DFT results

| Crystal | Symmetry | System | Theory | Remark | E_surf [J/m²] |
|---|---|---|---|---|---|
| HfTi2C | Cmmm | (150) surface | r2SCAN | - | 2.11 |
| MgCu2-type Ru2Th (110) surface | - | - | r2SCAN | - | 1.80 |
| NiAs-type MnSe (10-10) surface | - | - | r2SCAN | - | 0.60 |
| GdLa2O3 (150) surface | Immm, no. 71 | - | r2SCAN | - | 0.93 |
| SnCoY (101) surface | Pnma, no. 62 | - | r2SCAN | - | 1.05 |
| Cu2Al2SeS3 | C2 | (001) surface | r2SCAN | - | 0.56 |
| BaAlBO3F2 (0001) surface | P-62c, no. 190 | - | r2SCAN | - | 0.66 |
| In2ZnGeN4 (101) surface | I-42m, no. 121 | - | r2SCAN | - | 1.94 |
| Ni2Mn (116) surface | I4_1/amd, no. 141 | - | r2SCAN | - | 2.11 |
| Ni2SrGeAs (103) surface | I4mm, no. 107 | spin polarisation off | r2SCAN | - | 0.78 |
| MgGa | I41/a | (210) surface | PBEsol | - | 0.74 |
| BaSiTeO6 (10-11) surface | P312, no. 149 | - | r2SCAN+rVV10 | may be polar | 1.05 |
| Li2BeSiO4 | Pc | (010) surface | r2SCAN+rVV10 | - | 1.00 |
| Y2GaSn | P21/m | (20-1) surface | r2SCAN | - | 1.13 |
| HfNa2Si2O7 (121) surface | P-1, no. 2 | - | r2SCAN | - | 1.16 |
| Co3Al2Sn2 | Immm | (114) surface | r2SCAN | - | 1.33 |
| Ti10Ga3Sb3 | Fmm2 | (135) surface | r2SCAN | - | 1.72 |
| Fe13Ge2 (012) surface | P-1, no. 2 | - | r2SCAN | - | 2.20 |
| HfVW | Imma | (112) surface | r2SCAN | - | 2.79 |
| Pb8Te | R-3m | (0001) surface | r2SCAN | - | 0.02 |
| palmierite-type Nb2Ba3O8 (01-12) surface | - | - | r2SCAN | - | 0.66 |
| NiAs-type PtBi | P63/mmc | (11-20) surface | r2SCAN | - | 0.68 |
| Ta4BeB3 | Amm2 | (001) surface | r2SCAN | - | 3.88 |
| RuV2B2 (111) surface | Cmmm, no. 65 | - | r2SCAN | - | 3.14 |
| V3Mo2B6 | Cmmm | (111) surface | r2SCAN | - | 2.89 |
| BaSb2O6 (11-22) surface | P-31m, no. 162 | - | r2SCAN | - | 0.95 |
| Hg2ZnTeS2 | Cmc21 | (110) surface | r2SCAN+rVV10 | - | 0.33 |
| Fe17Mn12 (100) surface | I-43m, no. 217 | - | r2SCAN | - | 1.98 |
| Zn2Na2O3 (110) surface | P4_32_12, no. 96 | - | r2SCAN | - | 0.78 |
| HfFe6Ga6 | Immm | (011) surface | r2SCAN | - | 1.93 |
| Be3SrO4 (20-23) surface | P-62c, no. 190 | - | r2SCAN | - | 1.31 |
| HgBiSb | C2/m | (001) surface | r2SCAN+rVV10 | - | 0.34 |